- Cl₈OPRe (Pnma): r2SCAN+rVV10 energy above hull 0.0 meV/atom, cohesive energy 3.33 eV/atom, density 3.16 g/cm³, formation energy with spin-orbit coupling -1.062 eV/atom
- F₄NaRh (P2₁/c): r²SCAN energy above hull 12 meV/atom, cohesive energy 3.90 eV/atom, density 4.56 g/cm³
- N₆Pa₃Si (Cmc2₁): r²SCAN energy above hull 70 meV/atom, cohesive energy 6.99 eV/atom, density 9.82 g/cm³, formation energy with spin-orbit coupling -1.757 eV/atom
- C13H9ClN2O4 (P-1): r2SCAN+rVV10 energy above hull 249 meV/atom, cohesive energy 5.25 eV/atom, density 1.71 g/cm³